According to r²SCAN+rVV10, the (100) surface of Rb2PdSSe [Imm2] (3.7 Å film) has an ionization potential (IP) of 3.68 eV. At the LDA level, the (010) surface of Sn2STe [Pmc21] (13.8 Å film) shows an ionization potential (IP) of 4.99 eV. At the HSE level, the (010) surface of GaAl2As3 [Pmn21] (12.1 Å film) shows an ionization potential (IP) of 5.56 eV. At the r²SCAN+rVV10 level, a two-dimensional (2D) nanosheet of PbGeI4 [C2/m] (2 layers) shows an ionization potential (IP) of 6.28 eV. At the TASK level, the (001) surface of Na3NbSe4 [I-43m] (14.7 Å film) shows an ionization potential (IP) of 6.15 eV. At the GGA-PBEsol level, a (010) film of MgSiPAs (about 8 Å thick ({110} on the underlying tetragonal axes), with Bi for the outermost As) shows an ionization potential (IP) of 4.84 eV. At the r²SCAN level, the (100) surface of CsLiCdTe2 [I-4m2] (6.9 Å film) shows an ionization potential (IP) of 4.43 eV. According to HSE, the (100) surface of PdF4 [Fdd2] (13.8 Å film) (remark: doubtful: the k-points may have missed a band edge, or a crossing of bands) has an ionization potential (IP) of 10.20 eV. According to r²SCAN, the (10-10) surface of TiMn2O6 [P-31m] (8.3 Å film) (remark: not the ground state) has an ionization potential (IP) of 5.91 eV. According to MS0, the (110) surface of Rb2TeSe2 [Cmc2_1] (19.0 Å film) has an ionization potential (IP) of 4.13 eV. According to HSE, the (010) surface of CuSbSe [Pnma] (6.1 Å film) has an ionization potential (IP) of 5.27 eV. According to HISS+SOC, the (100) surface of Ga3P2As [C2/m] (11.8 Å film) has an ionization potential (IP) of 5.22 eV.